At the PBEsol level, In3Al3P2Sb4 [Cm] (remark: doubtful: it includes the strain energy of another functional's geometry) shows an E_f of -0.11 eV per atom.